Computed values

r2SCAN gives Ga2AlSbAs2 (Cm) a heat of formation of -0.41 eV atom⁻¹.
r2SCAN gives ZrSiC$_2$ (P3m1) a heat of formation of -0.14 eV atom⁻¹.
r2SCAN predicts that CaAlPO (P6$_3$mc) has a heat of formation of -2.15 eV atom⁻¹.
r2SCAN gives Pt4Ge4Te3S (R3) a heat of formation of -0.48 eV atom⁻¹.